amorphous phase of In-Ga-Zn-O with 1:2:1 cation stoichiometry, metal with the most spin at an O vacancy (charge +1) / HSE06 on r2SCAN geometries (remark: not checked against measurements; a learned potential made the glass; this method's Ga and In couplings were 30 to 70% too small in two measured radicals; the isotropic part lacks core polarization; such forms are almost never the stable ones; some sites may ionize in a larger cell) / isotropic ¹¹⁵In hyperfine coupling (mean over 8 sites where that is In): 4842 MHz / Fermi-contact term of the ¹¹⁵In hyperfine interaction (lowest value among 8 sites where that atom is In): 1623 MHz / isotropic hyperfine coupling constant (hfcc) of indium-115, maximum for the 8 sites in which that atom is indium: 7539 MHz / scatter (1σ) of the isotropic ¹¹⁵In hyperfine coupling (over 8 sites where that is In): 1892 MHz
amorphous HfO2 surface with an OH density of 6.7 nm⁻², reaction OH* + HCOOH → O2CH* + H2O, supercell area of 1.19 nm² / HSE06-D3(BJ)//r2SCAN+rVV10 (remark: not checked against measurements; one patch of a glass that a learned potential made) / reaction energy to the adsorbed products, relative to the separated reactants: -1.52 eV / reaction energy including product desorption, relative to the separated reactants: -0.47 eV / by-product desorption energy: 1.05 eV
Al-substituted polar orthorhombic ZrO2 with Al on 6.25% of cation sites and 1.56% of the O sites vacant to compensate it, (111) thin film under +1% epitaxial strain, equal biaxial, one Zr30Al2O63 SQS supercell, single-domain, Cartesian 1 along the longest lattice vector of the polar cell, 3 along +P with fluorite as the zero of polarization / r²SCAN (remark: not checked against measurements) / stiffness tensor element c44: 65 GPa / stiffness tensor element c55: 39 GPa / stiffness tensor element c66: 76 GPa
low quartz (O2Si), yttrium-on-silicon substitution (Y_Si) / r2SCAN with HSE06 band edges (remark: a further charge may be stable; this method missed its lab check) / maximum stable charge state, q_max: 1 e / minimum stable charge q_min: -1 e
Co (P63/mmc), (0001) cleavage through a layer of substitutional Al on Co sites, Al coverage 4.78 atoms nm⁻² or 1 per 4 primitive 1×1 cells, no net cell charge, cleavage through a 1.98 Å interlayer gap, Al on the relaxed free surface after separation / GGA-PBEsol / partial charge on aluminum from Bader analysis: 1.48 e / shortest aluminum-cobalt distance: 2.479 Å / Al height above the topmost host atom: 0.32 Å / atomic magnetic moment of aluminum: 0.05 μ_B
the gas-phase reaction SnI4 + H2O → SnI3(OH) + HI / ωB97M-V//PBE0-D3(BJ) (remark: not checked against measurements) / reaction enthalpy at 298 K: 82.0 kJ/mol / reaction Gibbs free energy at 298 K and 1 bar: 72 kJ/mol / reaction Gibbs free energy at 500 K and 1 bar: 64 kJ/mol / reaction Gibbs free energy at 700 K and 1 bar: 56 kJ/mol
B2(ads) → 2 B(ads) on Rh(111) / rev-vdW-DF2 (remark: this method missed its lab check) / transition-state energy relative to the adsorbed reactant: 0.59 eV
decomposition of adsorbed Ni(CO)4 to adsorbed Ni(CO)3 and CO over Ni/Si-terminated NiSi(111) with 2.6 preadsorbed silicon atoms per square nanometer, A = 1.16 nm² / harmonic transition-state theory on RPBE//rev-vdW-DF2 (remark: only an estimate, as no saddle converged; may be too fast, as any rise to the separated fragments isn't counted; the reactant is unbound in this method, so this means little) / log10 of the rate constant of the forward reaction in s⁻¹ at 200 °C: 0.0 / log10 of the rate constant of the forward reaction in s⁻¹ at 300 °C: 2.0 / log10 of the rate constant of the forward reaction in s⁻¹ at 400 °C: 3.5
gaseous TiCpBr3, name: tribromo(cyclopentadienyl)titanium / ωB97M-V//ωB97X-D3(BJ) / cation relaxation energy (E_relaxed − E_neutral geometry): -0.19 eV / energy change of the anion on relaxation from the neutral geometry: -0.44 eV
C15 NaPt2 (Fd-3m), r2SCAN structure / LAK / areal ballistic conductance for transport normal to the (001) plane: 0.576 ×10¹⁵ S/m² / areal ballistic conductance for transport normal to the (110) plane: 0.572 ×10¹⁵ S/m² / areal ballistic conductance for transport normal to the (111) plane: 0.526 ×10¹⁵ S/m²
the aqueous cleavage of the Ga-As bond of Ga(OH)2(H2O)-AsH2 (a cluster model of GaAs) by H3PO4, 6 further explicit waters, etchant at 1 mol/L, a path on which the metal first binds the new group / ωB97M-V/SMD//B3LYP-D4 (remark: this method missed its lab check; a structure keeps a stray imaginary mode; includes the metal's uptake of water; the metal may hold too few waters) / electronic energy of the product complex relative to the isolated reactants: -85.7 kJ/mol
ScF3(100) at its fivefold site, ligand transfer F* + Hacac → acac* + HF, which hands acac to a top Sc atom (originally bonded to 5 F), cell area 1.62 nm² / r2SCAN+rVV10 / Bader charge on the reacting F atom in the transition state: -0.75 e / Bader charge on the reacting H atom in the transition state: 0.69 e
CHF3/monolayer MoS2, freestanding, molecularly adsorbed at 0.72 per nm² / HSE06-D3//r2SCAN+rVV10 (remark: not checked against measurements) / adsorption energy (negative if bound): -0.19 eV
3C-CSi (F-43m), interstitial fluorine (F_i), charge state +1 / r²SCAN / distance between F and its nearest C neighbour: 1.52 Å / distance between F and its nearest Si neighbour: 1.64 Å / distance between F and its 2nd closest neighboring C atom: 2.32 Å / interatomic distance r(F–Si) to the 2nd through 3rd closest Si atoms: 2.39 Å
gas-phase reaction SiH2Cl2 + CH3OH → SiHCl2OCH3 + H2 / PW6B95-D3(BJ)//ωB97X-D3(BJ) / enthalpy of reaction at 298 K: -108.2 kJ/mol
zinc-blende AlP (F-43m), vacancy on Al's site, charge -3, no free-carrier scattering, 1e20 defects/cm³ / PBEsol (partly with r2SCAN force constants) + T-matrix and Boltzmann transport (remark: the same calculation in r2SCAN missed its lab check on dopants that give free carriers; the defect's scattering is probably a little low; the change in the bonds probably reaches beyond the atoms calculated; a lower structure may have been missed; this charge state may not be the stable one) / mean defect scattering rate of 1 THz phonons: 0.58 ns⁻¹ / mean defect scattering rate of 1.5 THz phonons: 3.3 ns⁻¹ / mean defect scattering rate of 2 THz phonons: 13 ns⁻¹ / mean defect scattering rate of 3 THz phonons: 98 ns⁻¹ / mean defect scattering rate of 4 THz phonons: 120 ns⁻¹ / mean defect scattering rate of 6 THz phonons: 130 ns⁻¹